First-principles data

1. a-InGaZnO (In:Ga:Zn = 5:1:3), Zn atom (bonded to 4 O; 3.99 Å from the defect) at an O vacancy holding one H (charge +1; as H on metal; the missing O was bonded to 3 In and 1 Zn; nearest metals In at 2.0 Å, In at 2.4 Å, In at 2.5 Å, Zn at 2.9 Å and In at 3.4 Å): r2SCAN (remark: not checked against measurements; a learned potential made the glass; the structure isn't a minimum in HSE06; without the cell's charged background, about 0.2 eV higher per unit of positive charge; with the core hole its sign may differ) initial-state chemical shift of the Zn 1s binding energy from its mean in the defect-free film 0.00 eV, ΔEB(Zn 1s, initial state) with respect to the same site in the defect-free cell -0.09 eV
2. reduced-density amorphous InGaZnO4 (ρ = 5.24 g cm⁻³), Zn atom (bonded to 4 O; 3.10 Å from the defect) at interstitial H (charge -1; as H on metal; nearest metals Ga at 1.6 Å, Zn at 3.1 Å, Zn at 3.2 Å, Ga at 3.2 Å and Zn at 3.3 Å): r2SCAN (remark: not checked against measurements; a learned potential made the glass; usually not the lowest form at this charge; without the cell's charged background, about 0.2 eV higher per unit of positive charge; with the core hole its sign may differ) initial-state chemical shift of the Zn 1s binding energy from its mean in the defect-free film -0.16 eV, ΔEB(Zn 1s, initial state) with respect to the same site in the defect-free cell 0.00 eV
3. amorphous In-Ga-Zn oxide (In:Ga:Zn = 1:4:1), Zn atom (bonded to 4 O; 3.45 Å from the defect) at interstitial H (charge +1; as a hydroxyl; nearest metals In at 2.4 Å, Ga at 2.5 Å, Ga at 2.6 Å, Ga at 2.8 Å and Ga at 3.0 Å): r2SCAN (remark: not checked against measurements; a learned potential made the glass; without the cell's charged background, about 0.2 eV higher per unit of positive charge; with the core hole its sign may differ) initial-state chemical shift of the Zn 1s binding energy from its mean in the defect-free film -0.18 eV, ΔEB(Zn 1s, initial state) with respect to the same site in the defect-free cell 0.13 eV
4. a-Ga-Zn-O (cation ratio Ga:Zn = 1:1), Zn atom (bonded to 4 O; to 5 O without the defect; 3.27 Å from the defect) at interstitial H (charge +1; as a hydroxyl; nearest metals Ga at 2.4 Å, Ga at 2.6 Å, Zn at 2.6 Å, Zn at 2.6 Å and Zn at 2.6 Å): r2SCAN (remark: not checked against measurements; a learned potential made the glass; includes a lasting rearrangement of the glass; without the cell's charged background, about 0.2 eV higher per unit of positive charge; with the core hole its sign may differ) initial-state chemical shift of the Zn 1s binding energy from its mean in the defect-free film 0.59 eV, ΔEB(Zn 1s, initial state) with respect to the same site in the defect-free cell -0.02 eV
5. a-InGaZnO (In:Ga:Zn = 2:1:2), Zn atom (bonded to 5 O; to 4 O without the defect; 3.36 Å from the defect) at an O vacancy (charge 0; the missing O was bonded to 1 In, 1 Ga and 1 Zn; nearest metals Ga at 1.5 Å, Zn at 1.6 Å, In at 2.2 Å, Zn at 3.3 Å and Zn at 3.4 Å): r2SCAN (remark: not checked against measurements; a learned potential made the glass; with the core hole its sign may differ) initial-state chemical shift of the Zn 1s binding energy from its mean in the defect-free film 0.19 eV, ΔEB(Zn 1s, initial state) with respect to the same site in the defect-free cell -0.04 eV
6. a-In-Zn-O (cation ratio In:Zn = 1:1), Zn atom (bonded to 4 O; 1.72 Å from the defect) at an O vacancy (charge 0; the missing O was bonded to 1 In and 3 Zn; nearest metals Zn at 1.5 Å, Zn at 1.7 Å, Zn at 1.7 Å, Zn at 2.7 Å and In at 3.0 Å): r2SCAN (remark: not checked against measurements; a learned potential made the glass; it may ionize in a larger cell; includes a lasting rearrangement of the glass; with the core hole its sign may differ) initial-state chemical shift of the Zn 1s binding energy from its mean in the defect-free film 0.38 eV, ΔEB(Zn 1s, initial state) with respect to the same site in the defect-free cell 0.36 eV
7. a-In-Zn-O (cation ratio In:Zn = 1:3), Zn atom (bonded to 4 O; 3.16 Å from the defect) at an O vacancy holding one H (charge +1; as H on metal; the missing O was bonded to 2 In and 2 Zn; nearest metals Zn at 1.8 Å, Zn at 2.3 Å, In at 2.5 Å, In at 2.6 Å and Zn at 2.8 Å): r2SCAN (remark: not checked against measurements; a learned potential made the glass; without the cell's charged background, about 0.2 eV higher per unit of positive charge; with the core hole its sign may differ) initial-state chemical shift of the Zn 1s binding energy from its mean in the defect-free film 0.03 eV, ΔEB(Zn 1s, initial state) with respect to the same site in the defect-free cell -0.12 eV
8. a-In-Zn-O (cation ratio In:Zn = 1:2), Zn atom (bonded to 4 O; 3.26 Å from the defect) at an O vacancy holding one H (charge +1; as H on metal; the missing O was bonded to 2 In and 2 Zn; nearest metals Zn at 2.0 Å, Zn at 2.1 Å, In at 2.1 Å, In at 2.4 Å and Zn at 3.4 Å): r2SCAN (remark: not checked against measurements; a learned potential made the glass; without the cell's charged background, about 0.2 eV higher per unit of positive charge; with the core hole its sign may differ) initial-state chemical shift of the Zn 1s binding energy from its mean in the defect-free film -0.26 eV, ΔEB(Zn 1s, initial state) with respect to the same site in the defect-free cell 0.15 eV
9. a-InGaZnO (In:Ga:Zn = 1:1:2), Zn atom (bonded to 5 O; 3.31 Å from the defect) at an O vacancy (charge 0; the missing O was bonded to 2 Ga and 1 Zn; nearest metals Ga at 1.5 Å, Ga at 1.8 Å, Ga at 3.2 Å, Zn at 3.3 Å and Zn at 3.4 Å): r2SCAN (remark: not checked against measurements; a learned potential made the glass; includes a lasting rearrangement of the glass; with the core hole its sign may differ) initial-state chemical shift of the Zn 1s binding energy from its mean in the defect-free film -0.19 eV, ΔEB(Zn 1s, initial state) with respect to the same site in the defect-free cell 0.04 eV
10. amorphous In-Ga-Zn oxide (In:Ga:Zn = 2:1:1), Zn atom (bonded to 4 O; 3.26 Å from the defect) at interstitial H (charge -1; as a hydroxyl; nearest metals In at 2.6 Å, Zn at 2.6 Å, In at 2.6 Å, In at 2.6 Å and Zn at 2.7 Å): r2SCAN (remark: not checked against measurements; a learned potential made the glass; it may ionize in a larger cell; metals trap two of the electrons, and in HSE06 such forms are almost never as stable as charge +1; without the cell's charged background, about 0.2 eV higher per unit of positive charge; with the core hole its sign may differ) initial-state chemical shift of the Zn 1s binding energy from its mean in the defect-free film 0.07 eV, ΔEB(Zn 1s, initial state) with respect to the same site in the defect-free cell -0.03 eV
11. amorphous In-Ga-Zn oxide (In:Ga:Zn = 2:3:1), Zn atom (bonded to 5 O; to 4 O without the defect; 3.56 Å from the defect) at interstitial H (charge -1; as a hydroxyl; nearest metals Ga at 2.4 Å, In at 2.6 Å, Ga at 2.6 Å, In at 3.0 Å and Zn at 3.1 Å): r2SCAN (remark: not checked against measurements; a learned potential made the glass; metals trap two of the electrons, and in HSE06 such forms are almost never as stable as charge +1; without the cell's charged background, about 0.2 eV higher per unit of positive charge; with the core hole its sign may differ) initial-state chemical shift of the Zn 1s binding energy from its mean in the defect-free film -0.19 eV, ΔEB(Zn 1s, initial state) with respect to the same site in the defect-free cell -0.32 eV
12. amorphous In-Ga-Zn oxide (In:Ga:Zn = 2:1:3), Zn atom (bonded to 4 O and 1 H; to 5 O without the defect; 1.84 Å from the defect) at an O vacancy holding one H (charge +1; as H on metal; the missing O was bonded to 1 In and 2 Zn; nearest metals Zn at 2.0 Å, Zn at 2.2 Å, In at 2.5 Å, Zn at 3.0 Å and In at 3.1 Å): r2SCAN (remark: not checked against measurements; a learned potential made the glass; without the cell's charged background, about 0.2 eV higher per unit of positive charge; with the core hole its sign may differ) initial-state chemical shift of the Zn 1s binding energy from its mean in the defect-free film -0.13 eV, ΔEB(Zn 1s, initial state) with respect to the same site in the defect-free cell 0.41 eV
13. a-InGaZnO (In:Ga:Zn = 1:1:4), Zn atom (bonded to 4 O; 3.45 Å from the defect) at an O vacancy (charge 0; the missing O was bonded to 1 Ga and 3 Zn; nearest metals Zn at 1.5 Å, Ga at 1.6 Å, Zn at 2.2 Å, Zn at 2.6 Å and Zn at 2.8 Å): r2SCAN (remark: not checked against measurements; a learned potential made the glass; includes a lasting rearrangement of the glass; with the core hole its sign may differ) initial-state chemical shift of the Zn 1s binding energy from its mean in the defect-free film 0.03 eV, ΔEB(Zn 1s, initial state) with respect to the same site in the defect-free cell 0.21 eV
14. a-InGaZnO (In:Ga:Zn = 4:2:3), Zn atom (bonded to 4 O; 2.30 Å from the defect) at interstitial H (charge -1; as H on metal; nearest metals In at 1.8 Å, Zn at 2.3 Å, In at 2.8 Å, Zn at 3.0 Å and Zn at 3.1 Å): r2SCAN (remark: not checked against measurements; a learned potential made the glass; usually not the lowest form at this charge; without the cell's charged background, about 0.2 eV higher per unit of positive charge; with the core hole its sign may differ) initial-state chemical shift of the Zn 1s binding energy from its mean in the defect-free film -0.46 eV, ΔEB(Zn 1s, initial state) with respect to the same site in the defect-free cell 0.06 eV
15. a-InGaZnO (In:Ga:Zn = 1:3:6), Zn atom (bonded to 4 O; 3.52 Å from the defect) at an O vacancy (charge 0; the missing O was bonded to 2 Ga and 2 Zn; nearest metals Ga at 1.4 Å, Ga at 1.6 Å, Zn at 2.1 Å, Zn at 2.5 Å and Zn at 3.3 Å): r2SCAN (remark: not checked against measurements; a learned potential made the glass; with the core hole its sign may differ) initial-state chemical shift of the Zn 1s binding energy from its mean in the defect-free film -0.80 eV, ΔEB(Zn 1s, initial state) with respect to the same site in the defect-free cell 0.05 eV
16. amorphous In-Ga-Zn oxide (In:Ga:Zn = 3:2:1), Zn atom (bonded to 4 O; 3.79 Å from the defect) at an O vacancy (charge +2; the missing O was bonded to 2 In and 1 Ga; nearest metals In at 2.2 Å, Ga at 2.3 Å, In at 2.6 Å, In at 3.0 Å and Ga at 3.4 Å): r2SCAN (remark: not checked against measurements; a learned potential made the glass; without the cell's charged background, about 0.2 eV higher per unit of positive charge; with the core hole its sign may differ) initial-state chemical shift of the Zn 1s binding energy from its mean in the defect-free film 0.29 eV, ΔEB(Zn 1s, initial state) with respect to the same site in the defect-free cell 0.24 eV
17. amorphous In-Zn oxide (In:Zn = 1:5), Zn atom (neighbours O at 1.92, 1.93, 1.93 and 1.99 Å; nearest metal Zn at 3.12 Å; 2.47 Å from the defect) at interstitial H (charge +1; as a hydroxyl; nearest metals Zn at 2.5 Å, Zn at 2.5 Å, Zn at 2.5 Å, Zn at 2.6 Å and Zn at 2.7 Å): r2SCAN (remark: not checked against measurements; a learned potential made the glass; without the cell's charged background, about 0.2 eV higher per unit of positive charge; with the core hole its sign may differ) initial-state chemical shift of the Zn 1s binding energy from its mean in the defect-free film -0.14 eV, ΔEB(Zn 1s, initial state) with respect to the same site in the defect-free cell 0.46 eV
18. amorphous In-Ga-Zn oxide (In:Ga:Zn = 3:1:2), Zn atom (bonded to 4 O; 3.92 Å from the defect) at interstitial H (charge -1; as a hydroxyl; nearest metals In at 2.3 Å, In at 2.4 Å, In at 2.4 Å, In at 2.8 Å and In at 2.9 Å): r2SCAN (remark: not checked against measurements; a learned potential made the glass; it may ionize in a larger cell; metals trap two of the electrons, and in HSE06 such forms are almost never as stable as charge +1; without the cell's charged background, about 0.2 eV higher per unit of positive charge; with the core hole its sign may differ) initial-state chemical shift of the Zn 1s binding energy from its mean in the defect-free film -0.17 eV, ΔEB(Zn 1s, initial state) with respect to the same site in the defect-free cell -0.01 eV
19. a-Ga-Zn-O (cation ratio Ga:Zn = 1:2), Zn atom (bonded to 4 O; 3.15 Å from the defect) at an O vacancy (charge 0; the missing O was bonded to 1 Ga and 3 Zn; nearest metals Zn at 1.5 Å, Ga at 1.7 Å, Zn at 2.0 Å, Zn at 3.1 Å and Zn at 3.2 Å): r2SCAN (remark: not checked against measurements; a learned potential made the glass; with the core hole its sign may differ) initial-state chemical shift of the Zn 1s binding energy from its mean in the defect-free film -0.32 eV, ΔEB(Zn 1s, initial state) with respect to the same site in the defect-free cell -0.07 eV
20. amorphous In-Ga-Zn oxide (In:Ga:Zn = 3:1:1), Zn atom (bonded to 5 O; 2.87 Å from the defect) at interstitial H (charge +1; as a hydroxyl; nearest metals Zn at 2.4 Å, Zn at 2.4 Å, In at 2.6 Å, Zn at 2.8 Å and Zn at 2.9 Å): r2SCAN (remark: not checked against measurements; a learned potential made the glass; without the cell's charged background, about 0.2 eV higher per unit of positive charge; with the core hole its sign may differ) initial-state chemical shift of the Zn 1s binding energy from its mean in the defect-free film 0.31 eV, ΔEB(Zn 1s, initial state) with respect to the same site in the defect-free cell 0.27 eV
21. a-InGaZnO (In:Ga:Zn = 1:3:2), Zn atom (bonded to 4 O; 3.51 Å from the defect) at an O vacancy holding one H (charge +1; as H on metal; the missing O was bonded to 3 Ga; nearest metals Ga at 1.7 Å, Ga at 2.0 Å, Ga at 2.2 Å, Ga at 3.5 Å and Ga at 3.5 Å): r2SCAN (remark: not checked against measurements; a learned potential made the glass; without the cell's charged background, about 0.2 eV higher per unit of positive charge; with the core hole its sign may differ) initial-state chemical shift of the Zn 1s binding energy from its mean in the defect-free film 0.05 eV, ΔEB(Zn 1s, initial state) with respect to the same site in the defect-free cell 0.09 eV
22. a-Ga-Zn-O (cation ratio Ga:Zn = 1:5), Zn atom (bonded to 4 O; 3.95 Å from the defect) at interstitial H (charge -1; as a hydroxyl; nearest metals Ga at 2.4 Å, Zn at 2.5 Å, Zn at 2.5 Å, Zn at 2.6 Å and Zn at 3.0 Å): r2SCAN (remark: not checked against measurements; a learned potential made the glass; it may ionize in a larger cell; metals trap two of the electrons, and in HSE06 such forms are almost never as stable as charge +1; includes a lasting rearrangement of the glass; without the cell's charged background, about 0.2 eV higher per unit of positive charge; with the core hole its sign may differ) initial-state chemical shift of the Zn 1s binding energy from its mean in the defect-free film -0.81 eV, ΔEB(Zn 1s, initial state) with respect to the same site in the defect-free cell 0.03 eV